Simulation summary

## a Si dangling bond (backed by two Si and one O) near the interface of Al-doped HfO2/SiO2 on Si(001), 0.6 Å into the Si from interface 1, the upper (001) face of Si against SiO2
r2SCAN results
remark: one site in one model; one charge is only metastable; the same calculation in HSE06 failed its lab check
thermodynamic transition level ε(0/-1) relative to the Si valence band maximum: 0.96 eV

## an N vacancy near the interface of Si3N4 on Si(111), 2.9 Å into the amorphous Si3N4 from interface 2, at a site bonded to 3 Si
r2SCAN results
remark: one site in one model; one charge is only metastable; includes a wider rearrangement of the stack; the same calculation in HSE06 missed its lab check
thermodynamic transition level ε(+1/-1) relative to the Si valence band maximum: -0.19 eV
thermodynamic transition level ε(0/-1) relative to the Si valence band maximum: -1.27 eV

## interstitial H near the interface of SiO2 on Si(001) under 1.5% biaxial tension, within amorphous SiO₂, 5.5 Å off interface 1, attached to 1 O in charge state q = +1, to 1 Si in charge state q = -1
HSE06 results
remark: one site in one model; a metastable level; this method missed its lab check
thermodynamic transition level ε(0/-1) relative to the Si valence band maximum: 0.04 eV
depth of the (0/-1) transition level below the Si conduction band edge: 0.83 eV
(0/-1) charge transition level above the a-SiO₂ VBM: 3.92 eV
depth of the (0/-1) defect level below the conduction band edge of amorphous SiO₂: 3.55 eV

## near-interface O vacancy in Si₄O₅N₂/Si(001), 2-coordinated site (all Si) in amorphous Si₄O₅N₂, 1.3 Å away from interface 2
TASK results
remark: one site in one model; one charge is only metastable; the same calculation in HSE06 missed its lab check
thermodynamic transition level ε(+2/+1) relative to the Si valence band maximum: -0.43 eV
thermodynamic transition level ε(+2/0) relative to the Si valence band maximum: -1.22 eV
thermodynamic transition level ε(+1/0) relative to the Si valence band maximum: -2.02 eV

## near-interface O vacancy in Al₂O₃/Si(001), d = 4.3 Å into a-Al₂O₃ from interface #1, Si(001) (upper face)/Al₂O₃, site CN = 3 (to Al)
r2SCAN results
remark: one site in one model; a metastable level in HSE06; includes a wider rearrangement of the stack; an unsure charge correction; the same calculation in HSE06 missed its lab check
thermodynamic transition level ε(+1/0) relative to the Si valence band maximum: 0.70 eV

## silicon monovacancy near the interface of HfO₂ with the (001) face of silicon, at a depth of 4.6 Å in the Si from interface 1, between its upper (001) surface and HfO₂, site bound to 4 Si
HISS results
remark: one site in one model; one charge is only metastable; the defect moves or rebonds away from this site; not converged with the cell's size; the same calculation in HSE06 missed its lab check
thermodynamic transition level ε(-1/-2) relative to the Si valence band maximum: 1.56 eV